First-principles data

Within transition-state theory on ωB97M-V//r2SCAN+rVV10 (no better than guessing on published processes), the initial uptake of SiH3(NSi2H6) with no inhibitor on Si(100)-(2×1), with one H on each dimer atom versus methylated amorphous SiO2 (a model of SiOCH), with 2.8 Si-CH3 and 1.4 OH per nm² (precursor at 10 Pa) (remark: r2SCAN+rVV10 missed its lab check on sticking probabilities; first steps on ideal surfaces, not a film's selectivity; one patch of a glass that a learned potential made; the slab may have a lower form; this approach missed its lab check on selectivity) is found to have a log10 of the ratio of the uptake rate on H-terminated Si to that on SiOCH at 150 °C of -9.6, a log10 of the ratio of the uptake rate on H-terminated Si to that on SiOCH at 250 °C of -7.9 and a log10 of the ratio of the uptake rate on H-terminated Si to that on SiOCH at 350 °C of -6.7.